Computed values

DFT (PBEsol) gives Li2SnTe3 (Imm2, No. 44) a formation energy of -0.53 eV per atom.